Calculated properties

Crystal  Symmetry  Method  net spin moment [Bohr magnetons per atom]
Na2CaNpBr8  #10  r2SCAN+U  0.00